First-principles data

Within HSE06, a zinc–oxygen divacancy (VZn–VO) in InGaZnO$_{4}$ (space group #10) (Ga and Zn ordered in rows, charge +1, spin 1/2, on the O site with 2 Ga and 2 Zn at a mean 1.99 Å, about C1 symmetry, nucleus: O with 2 Ga at 1.84 Å and 1 Zn at 2.20 Å, 3.01 Å from the atom with the most spin) is found to have a principal ¹⁷O hyperfine value (smallest in size) of -0.50 MHz, a principal ¹⁷O hyperfine value (middle in size) of -0.52 MHz, a principal ¹⁷O hyperfine value (largest in size) of -24.0 MHz and a core-polarization part of the isotropic ¹⁷O hyperfine coupling of 6.54 MHz.

A Ga vacancy (VGa) in β-Ga$_{2}$O$_{3}$ (charge +2, spin 3/2, on the Ga site with 4 O at a mean 1.84 Å, about C1 symmetry, nucleus: O with 1 O at 1.31 Å and 2 Ga at 2.01 to 2.22 Å, 5.48 Å from the atom with the most spin) was studied in HSE06 (remark: a lower, rearranged state exists; the state is in doubt; the ground state is unsure), where its principal ¹⁷O hyperfine value (smallest in size) equals 7.85 MHz, its principal ¹⁷O hyperfine value (middle in size) equals 9.75 MHz, its principal ¹⁷O hyperfine value (largest in size) equals -54.0 MHz and its core-polarization part of the isotropic ¹⁷O hyperfine coupling equals 17.1 MHz.